TON-type SiO2 at 313 K and 8 bar by PBE-D3(BJ) → framework energy above the quartz analogue 7.45 kJ/mol per T